Simulation summary

Be2PH in P21/c / an NMR calculation (GIPAW in r2SCAN-L) / maximum ³¹P shielding span: 245 ppm